We ran HSE06 on r2SCAN geometries on an H on metal at an O vacancy holding two H (charge 0) in In-Zn-O in the amorphous phase (In:Zn at. ratio 1:2) (remark: such values missed their lab check, which had only other elements; a learned potential made the glass; some sites include a lasting rearrangement of the glass) and found that its size of the quadrupole coupling C_Q of ²H (mean over 16 sites) is 0.052 MHz, its size of the quadrupole coupling C_Q of ²H (lowest of 16 sites) is 0.037 MHz, its size of the quadrupole coupling C_Q of ²H (highest of 16 sites) is 0.099 MHz, its scatter (1σ) of the size of the quadrupole coupling C_Q of ²H (over 16 sites) is 0.014 MHz, its size of the quadrupole coupling C_Q of ²H (mean over the 8 sites where it's bonded to 1 In and 1 Zn) is 0.056 MHz and its size of the quadrupole coupling C_Q of ²H (mean over the 3 sites where it's bonded to 1 In and 2 Zn) is 0.051 MHz.
We ran LAK on r2SCAN geometries on an H on metal at interstitial H (charge -1) in amorphous 1:1:4 indium-gallium-zinc oxide (remark: such values missed their lab check, which had only other elements; a learned potential made the glass; some sites include a lasting rearrangement of the glass; most sites probably have a lower form) and found that its size of the quadrupole coupling C_Q of ²H (mean over 24 sites) is 0.059 MHz, its size of the quadrupole coupling C_Q of ²H (lowest of 24 sites) is 0.031 MHz, its size of the quadrupole coupling C_Q of ²H (highest of 24 sites) is 0.087 MHz, its scatter (1σ) of the size of the quadrupole coupling C_Q of ²H (over 24 sites) is 0.016 MHz, its size of the quadrupole coupling C_Q of ²H (mean over the 4 sites where it's bonded to 1 In and 1 Zn) is 0.060 MHz and its size of the quadrupole coupling C_Q of ²H (mean over the 9 sites where it's bonded to 2 Zn) is 0.057 MHz.
We ran HSE06 on r2SCAN geometries on a hydroxyl's H at interstitial H (charge -1; with two electrons trapped on metals) in amorphous In-Zn oxide (In:Zn = 1:3) (remark: such values missed their lab check, which had only other elements; a learned potential made the glass; most sites may ionize in a larger cell; most sites include a lasting rearrangement of the glass; most sites are probably less stable than at charge +1) and found that its size of the quadrupole coupling C_Q of ²H (mean over the 7 sites where its O is bonded to 3 Zn) is 0.236 MHz.
When an H on metal at interstitial H (charge -1) in amorphous 3:2:1 indium-gallium-zinc oxide is calculated with r²SCAN (remark: such values missed their lab check, which had only other elements; a learned potential made the glass; some sites aren't minima in HSE06; some sites include a lasting rearrangement of the glass; most sites probably have a lower form), the size of the quadrupole coupling C_Q of ²H (mean over the 4 sites where it's bonded to 1 In and 1 Ga) is 0.063 MHz and the size of the quadrupole coupling C_Q of ²H (mean over the 7 sites where it's bonded to 1 In and 1 Zn) is 0.062 MHz.
When an H on metal at an O vacancy holding two H (charge 0) in amorphous In-Ga-Zn oxide (In:Ga:Zn = 2:1:3) is calculated with r²SCAN (remark: such values missed their lab check, which had only other elements; a learned potential made the glass), the size of the quadrupole coupling C_Q of ²H (mean over the 4 sites where it's bonded to 2 Zn) is 0.065 MHz.
When a hydroxyl's H at interstitial H (charge -1; with two electrons trapped on metals) in amorphous 3:1:1 indium-gallium-zinc oxide is calculated with LAK on r2SCAN geometries (remark: such values missed their lab check, which had only other elements; a learned potential made the glass; most sites may ionize in a larger cell; some sites aren't minima in HSE06; most sites include a lasting rearrangement of the glass; most sites are probably less stable than at charge +1), the size of the quadrupole coupling C_Q of ²H (mean over 33 sites) is 0.239 MHz, the size of the quadrupole coupling C_Q of ²H (lowest of 33 sites) is 0.127 MHz, the size of the quadrupole coupling C_Q of ²H (highest of 33 sites) is 0.302 MHz, the scatter (1σ) of the size of the quadrupole coupling C_Q of ²H (over 33 sites) is 0.044 MHz, the size of the quadrupole coupling C_Q of ²H (mean over the 9 sites where its O is bonded to 2 In) is 0.258 MHz and the size of the quadrupole coupling C_Q of ²H (mean over the 10 sites where its O is bonded to 2 In and 1 Zn) is 0.241 MHz.
We ran r²SCAN on an H on metal at an O vacancy holding one H (charge +1) in In-Zn-O in the amorphous phase (In:Zn at. ratio 5:1) (remark: such values missed their lab check, which had only other elements; a learned potential made the glass; some sites include a lasting rearrangement of the glass) and found that its size of the quadrupole coupling C_Q of ²H (mean over the 4 sites where it's bonded to 1 In and 1 Zn) is 0.058 MHz.
When an H on metal at interstitial H (charge -1) in InGaZnO4 quenched into the amorphous state at 3 K ps⁻¹ is calculated with r²SCAN (remark: such values missed their lab check, which had only other elements; a learned potential made the glass; most sites include a lasting rearrangement of the glass; most sites probably have a lower form), the size of the quadrupole coupling C_Q of ²H (mean over 31 sites) is 0.053 MHz, the size of the quadrupole coupling C_Q of ²H (lowest of 31 sites) is 0.027 MHz, the size of the quadrupole coupling C_Q of ²H (highest of 31 sites) is 0.089 MHz, the scatter (1σ) of the size of the quadrupole coupling C_Q of ²H (over 31 sites) is 0.017 MHz, the size of the quadrupole coupling C_Q of ²H (mean over the 7 sites where it's bonded to 1 Ga and 1 Zn) is 0.067 MHz and the size of the quadrupole coupling C_Q of ²H (mean over the 3 sites where it's bonded to 1 In) is 0.055 MHz.